DFT results

Within scalar-relativistic r²SCAN, a single gas-phase pair of neutral Te atoms (lowest-energy electronic solution found) is found to have a highest occupied orbital energy (2.4 Å apart) of -5.42 eV.
Within LAK with a full core hole on r²SCAN geometries, a random O atom in amorphous oxide with a metal composition of In:Ga:Zn = 2:1:1 (no defects introduced) (remark: such values missed their lab check; a learned potential made the glass) is found to have a centroid of the O K-edge absorption (over 528 to 548 eV, with 1 eV broadening, calibrated to ZnO's measured peak, mean over the 5 sites where it's bonded to 4 In) of 538.25 eV and a centroid of the O K-edge absorption (over 528 to 548 eV, with 1 eV broadening, calibrated to ZnO's measured peak, mean over the 3 sites where it's bonded to 1 In and 2 Ga) of 538.61 eV.
Within DFT-PBEsol, polar Pca2₁ Hf0.5Zr0.5O2 with cation-site fractions of 12.5% Ga and 12.5% Ta (cell and ions relaxed to zero stress, single Hf12Zr12Ga4Ta4O64 SQS cell, single-domain state, 1 along the long axis, 3 along P measured from the fluorite phase) (remark: not checked against measurements; uncertain, as one strain is very soft; functionals disagree widely) is found to have a piezoelectric constant d33 of -2.2 pm/V.
Within rev-vdW-DF2, CH2CHOH adsorbed on the Rh(111) surface is found to have a shortest bond from adsorbate C to surface Rh of 2.10 Å, a shortest bond from adsorbate O to surface Rh of 2.27 Å, a C-H bond length within the adsorbate of 1.10 Å, a C-C bond length within the adsorbate of 1.47 Å, a C-O bond length within the adsorbate of 1.44 Å and a O-H bond length within the adsorbate of 0.98 Å.
Within r²SCAN+rVV10, the reaction Al-O + HF → Al-F + H-O of one molecule with one Al-O bond in a-HfAl2O5 (at one 1.88 Å bond picked for a low product, with the attacked Al bonded to 6 O, and the leaving O to 3 Al at angles of 89° and 120° to the bond, in the product) (remark: a learned potential made the glass; other bonds change too; the molecule falls apart with no barrier) is found to have a Bader charge of the attacked Al of 2.50 e, a Bader charge of the leaving O of -1.51 e, a Bader charge of the molecule's F of -0.91 e and a Bader charge of the transferred H of 0.65 e.
Within scalar-relativistic r²SCAN, a two-atom system of uncharged Al and Sn in free space (μ < 0 if Sn is δ−, lowest-energy electronic solution found) (remark: the basis may hold a barely bound electron too tightly) is found to have a dipole moment (0.4 Å apart) of -0.57 D.
A Ga atom (neighbours O at 1.82, 1.82, 1.84 and 1.92 Å; nearest metal In at 3.01 Å; 5.07 Å from the defect) at an O vacancy holding one H (charge 0; as H on metal; the missing O was bonded to 2 In and 2 Zn; nearest metals Zn at 1.9 Å, In at 2.0 Å, In at 2.5 Å, Zn at 2.8 Å and In at 3.5 Å) in amorphous InGaZnO4 generated with a cooling rate of 270 K/ps was studied in LAK on r²SCAN geometries (remark: a learned potential made the glass; this form is never the stable one in HSE06), where its net s spin on the atom (in its PAW sphere) equals 0.001 electrons, its net p spin on the atom (in its PAW sphere) equals 0.002 electrons and its net d spin on the atom (in its PAW sphere) equals 0.001 electrons.
Within rev-vdW-DF2//r²SCAN+rVV10, the reaction O-H* + HfCl4 → O-HfCl3* + HCl (first ligand exchange) on hydroxylated α-Al2O3(1-102), with 4.1 terminal OH and 4.1 bridging OH per nm² (1.22 nm² surface cell) (remark: r2SCAN+rVV10 missed its lab check on barriers) is found to have an activation barrier (from an intermediate) of 1.53 eV, a transition-state energy (relative to the separated reactants) of -1.65 eV, a reverse barrier (from an intermediate) of 1.55 eV and an overall barrier (largest rise from any state to a later one, desorption included) of 1.60 eV.
Within RPBE, titanium at the Σ13 (431)[-111] symmetric tilt boundary of body-centered cubic Mo (one impurity atom per 1.01 nm²) (remark: only its sign in r2SCAN was checked against measurements) is found to have a Rice-Wang change in the work of separation per solute atom (negative if embrittling) (solute at its most stable site on either fracture surface) of -0.06 eV.
the reactant complex of the gas-phase ligand exchange Ni(tmeda)Cl2 + Si2H6 → NiH(tmeda)Cl + SiH3SiH2Cl (triplet; tmeda: tetramethylethylenediamine) was studied in ωB97X-V, where its Ni-Cl distance (bond that the reaction breaks) equals 2.26 Å, its Ni-Cl Mayer bond order (bond that the reaction breaks) equals 0.76, its Si-H distance (bond that the reaction breaks) equals 1.49 Å, its Si-H Mayer bond order (bond that the reaction breaks) equals 0.86, its Ni-H distance (bond that the reaction forms) equals 2.42 Å and its Ni-H Mayer bond order (bond that the reaction forms) equals 0.09.
Within r²SCAN+rVV10, the reaction SiH4(g) + Cl* → H* + SiH3Cl(g) (exchange with a surface group; the two bonds swap partners) at a surface Sn atom next to Ge on Ge(001)-2x1:Cl (2.56 nm² surface cell) is found to have a zero-point correction to the activation barrier (from the adsorbed state) of -0.03 eV, a zero-point correction to the transition-state energy (relative to the separated reactants) of 0.03 eV, a zero-point correction to the adsorption energy before reaction of 0.05 eV and a zero-point correction to the reaction energy (from the separated reactants to the separated products) of 0.01 eV.
YPdPb (P-62m) (r2SCAN structure) was studied in PBEsol + Boltzmann transport with a constant relaxation time (remark: the same calculation in r2SCAN missed its lab check on Hall coefficients for a constant mean free path; so anisotropic that a polycrystal's value can lie far from the mean), where its ordinary weak-field Hall coefficient at 295 K (negative if electron-like) (field along a) equals -0.432 ×10⁻¹⁰ m³/C, its ordinary weak-field Hall coefficient at 295 K (negative if electron-like) (field along c) equals 25.1 ×10⁻¹⁰ m³/C and its ordinary weak-field Hall coefficient at 295 K (negative if electron-like) (averaged over directions) equals 8.08 ×10⁻¹⁰ m³/C.
Within r²SCAN-D4//ωB97X-D3(BJ), the gas-phase EI fragmentation pathway GaF(NH2) + e⁻ → Ga(NH2) + F⁺ + 2e⁻ (remark: not checked against measurements) is found to have a thermochemical threshold energy at 0 K of 21.21 eV.
Within ωB97M-V//ωB97X-D3(BJ), the gas-phase dissociation SiEt2Cl → SiEtCl + C2H5 (remark: not checked against measurements) is found to have a bond dissociation energy at 0 K of 2.10 eV.
Within HSE06 on r²SCAN geometries, an In atom (bonded to 4 O; to 5 O without the defect; 2.17 Å from the defect) at an O vacancy (charge +2; the missing O was bonded to 1 In and 3 Zn; nearest metals Zn at 1.9 Å, Zn at 2.1 Å, In at 2.2 Å, Zn at 2.5 Å and Zn at 3.6 Å) in amorphous In-Ga-Zn oxide (In:Ga:Zn = 1:1:4) (remark: such values missed their lab check, which had only other elements; a learned potential made the glass) is found to have a quadrupole coupling C_Q of ¹¹⁵In of -154 MHz.
The reaction Si-O + HBr → Si-Br + H-O of one molecule with one Si-O bond in hybrid organosilica glass (SiCOH) with CH2 substituted for one in four bridging oxygens (simulation cell Si32C16O48H32) (at a typical Si–O–Si linkage of 158°, breaking bond 1.6 Å, target Si bonded to 4 O, leaving O to 2 Si) was studied in PBE0-D3(BJ) on r²SCAN+rVV10 geometries (remark: the same calculation in r2SCAN+rVV10 missed its lab check on reaction energies; the glass is a bond-switching model; the attacked bond doesn't fully break), where its reaction energy (from the free gas and the empty glass, negative if favourable) equals 1.14 eV.
Within harmonic transition-state theory on rev-vdW-DF2, the reaction RhH(PF3)4* → RhH(PF3)3* + PF3* on Al/Rh-terminated RhAl(110) (remark: this method missed its lab check on barriers) is found to have a log10 of the forward rate constant in s⁻¹ (200 °C) of 6.6, a log10 of the forward rate constant in s⁻¹ (300 °C) of 7.7, a log10 of the forward rate constant in s⁻¹ (400 °C) of 8.5, a log10 of the backward rate constant in s⁻¹ (300 °C, per site at unit coverages) of -19.1 and a log10 of the reaction probability per collision from the gas (300 °C) of -5.3.
the net process consuming one NbF5(g) and 5/3 SiH3CH3(g) and releasing 5/3 SiF3CH3(g) and 5/2 H2(g) per atom of solid Nb deposited was studied in CCSD(T) with measured sublimation enthalpies, where its reaction enthalpy at 298 K equals -3.56 eV.
Within DFT (r2SCAN), Mn on Si's site in diamond cubic Si (Fd-3m) (neutral, 3 unpaired electrons) (remark: rough, as its electronic state depends on the k-points; sensitive to a small gap between the defect's levels) is found to have an on-site force constant of Mn (softest direction) of 8.0 eV/Å², an on-site force constant of Mn (intermediate direction) of 8.1 eV/Å² and an on-site force constant of Mn (stiffest direction) of 11.5 eV/Å².
Within PBE0-D3(BJ)//ωB97X-D3(BJ), the loss of F⁻ from WH2F2 on gas-phase electron attachment to leave neutral WH2F (remark: not checked against measurements; a ground state's spin is unsure) is found to have a thermochemical threshold energy at 0 K of 2.46 eV.
Within r²SCAN+rVV10, the 180° domain wall on (21-30) in wurtzite ZnS (an IDB* with a kink every 2½ cells, whose step moves those kinks, at +4% biaxial strain across the polar axis) (remark: this method missed its lab check) is found to have an expansion across the wall of 9 pm.
A surface Si atom (bonded to 3 Si and 4 Ti, and to C of the adsorbate; 0.1 Å above the adsorbate-free surface's top heavy atom; one of 2 alike) beside intact adsorbed thiophene on clean (001) face of TiSi2 in the C54 structure (surface coverage 0.64 nm⁻²) was studied in RPBE ΔSCF on r²SCAN+rVV10 geometries (remark: its lab check passed, but had no case like this; the thin slab distorts; the surface is metastable, as it has a lower form), where its core-level Si 2p3/2 binding energy (from the Fermi level, calibrated to one measured line) equals 99.36 eV and its core-level Si 2p3/2 binding-energy shift (relative to the substrate's own line) equals 0.29 eV.
Within DFT (r2SCAN), Cu_{Ta} in B-Ta2O5 (remark: this charge state isn't settled) is found to have a Bader charge of the Cu atom (defect charge +4) of 1.45 e.
The Al_{Si}-F_{O} complex in low quartz (SiO2) (charge +1, spin 1/2, about C1 symmetry, nucleus: Si with 4 O at 1.59 to 1.65 Å, 1.65 Å from the atom with the most spin) was studied in PBEsol on HSE06 geometries (remark: HSE06, which gave the structure, may spread the hole too far), where its net spin on the atom (in its Voronoi cell) equals -0.006 electrons.
Within a collision-limit estimate on r²SCAN-D4//PBE0-D3(BJ) with Lindemann falloff, the gas-phase reaction Ru2Cl4(CO)6 → Ru2Cl4(CO)5 + CO (remark: not checked against measurements) is found to have a log10 of an upper bound on the rate constant in s⁻¹ (300 °C, in 100 Pa of N2) of 6.8.
Within HSE06 on r²SCAN+rVV10 geometries, sphalerite-type Zn0.67Mg0.33O with Sn occupying 2.08% of the cation sublattice and compensating vacancies occupying 2.08% of it (zero stress, one Zn30Mg16SnO48 special quasirandom structure (SQS)) (remark: this method missed its lab check) is found to have a calculated band gap (counting any defect levels) of 2.56 eV.
The reaction HF(g) → HF(surface, split or whole) on initially bare InP(110) surface at HF coverage of 8.2 nm⁻² (1.47 nm² surface cell) was studied in RPBE//r²SCAN+rVV10 (remark: r2SCAN+rVV10 missed its lab check on metals; a rebuilt layer, which a real surface needn't reach), where its mean reaction energy (from zero up to this coverage) equals -0.57 eV and its mean reaction energy (from 6.1 per nm² up to this coverage) equals -0.54 eV.
Within DD-PBE0, the nitrogen-on-oxygen substitutional defect in amorphous indium-gallium-zinc oxide (In:Ga:Zn molar ratio of 4:1:1) (on a fourfold-coordinated O site with In neighbors at 2.14, 2.18, 2.24 and 2.40 Å in the defect-free host) (remark: a learned potential made the glass; not checked against measurements, and a related check on crystals missed; one site in one model) is found to have a reaction energy of filling the O vacancy (negative if favourable) (from ½N2, charge 0 when empty and -1 when filled, Fermi level at the conduction band minimum) of 0.54 eV and a reaction energy of filling the O vacancy (negative if favourable) (from ½N2, charge +2 when empty and -1 when filled, Fermi level at the conduction band minimum) of -0.52 eV.
Within DFT (r2SCAN), oxygen vacancy in amorphous mixed Ga–Zn oxide, metal ratio Ga:Zn = 1:2 (156-atom cell, configuration 2, Fermi energy at the conduction band edge, ½O2 reference) (remark: a learned potential made the glass; not checked against measurements) is found to have a formation energy at the most stable site (charge +2) of 2.50 eV.
F2 adsorbate on β-phase Si3N4(0001) with 6.0 F and 6.0 NH per nm² (molecularly adsorbed at 0.67 per nm²) was studied in r²SCAN+rVV10 (remark: not checked against measurements; at best metastable, as a reacted form is lower in r2SCAN+rVV10), where its adsorption energy (negative if bound) equals -0.21 eV.
the PtF + O channel of gas-phase PtOF dissociation was studied in PBE0-D3(BJ)//ωB97X-D3(BJ) (remark: not checked against measurements; a ground state's spin is unsure), where its bond dissociation energy at 0 K equals 4.39 eV.
the Langmuir–Hinshelwood step cyclo[C(CH2)CCCCHCH](a) + O(a) → cyclo[C(CH)CCCCHCH](a) + OH(a) over Ru(10-15) was studied in optB88-vdW//rev-vdW-DF2 (remark: not checked against measurements), where its reaction energy (each species adsorbed separately) equals 0.54 eV.